Simulation summary

crystal  space group  functional  maximum atomic magnetic moment μ_max [Bohr magnetons]  magnetization [T]  energy of the lowest non-ferromagnetic order relative to the ferromagnetic state [meV per magnetic atom]
ScTi₄Cl₁₀  P1  r2SCAN+U+rVV10  1.71  0.00  -34